Calculated properties

freestanding (010)-oriented ZrO2 thin film 6 cation layers thick, cut from the ferroelectric orthorhombic Pca2_1 phase, polar axis c, with 2 H2O taken up on each face per 27 Å² cell by HSE06 on r2SCAN+rVV10 geometries (remark: not checked against measurements) → energy measured from the monoclinic (P21/c) bulk and a reservoir of free H2O at 0 K 47.1 meV per cation, total energy of the corresponding bulk phase relative to the bulk m-phase (P21/c) 62.7 meV per cation
vacuum-separated Hf0.5Zr0.5O2 (100) slab containing 6 cation planes and constructed from the antipolar orthorhombic structure (space group Pbca), indexed on a 10.0 × 5.2 × 5.1 Å cell, Hf and Zr in alternate planes, with 3 H2O taken up on each face per 27 Å² cell by one-shot HSE06 on r2SCAN+rVV10 orbitals and geometries (remark: not checked against measurements) → energy measured from the monoclinic (P21/c) bulk and a reservoir of free H2O at 0 K -26.3 meV per cation, total energy of the corresponding bulk phase relative to the bulk m-phase (P21/c) 54.8 meV per cation
freestanding (010)-oriented HfO2 thin film 6 cation layers thick, cut from the ferroelectric orthorhombic Pca2_1 phase, polar axis c, with 1 H2O taken up on each face per 26 Å² cell by one-shot HSE06 on r2SCAN+rVV10 orbitals and geometries (remark: not checked against measurements) → energy measured from the monoclinic (P21/c) bulk and a reservoir of free H2O at 0 K 296.5 meV per cation, total energy of the corresponding bulk phase relative to the bulk m-phase (P21/c) 71.9 meV per cation